OH-terminated α-cristobalite SiO2(101), 4.9 single SiOH/nm², reaction O-VCl3* + NH3 → O-VCl2(NH2)* + HCl (co-reactant's ligand exchange; following O-H* + VCl4 → O-VCl3* + HCl; the grafted V is bonded to one O and one OH of the surface), 1.63 nm² supercell | RPBE//r2SCAN+rVV10 (remark: r2SCAN+rVV10 missed its lab check on barriers; a lower path may exist) | activation barrier (from the adsorbed state) 1.80 eV | transition-state energy (relative to the separated reactants) 0.77 eV | reverse barrier (from the adsorbed products) 0.27 eV | overall barrier (largest rise from any state to a later one, desorption included) 1.80 eV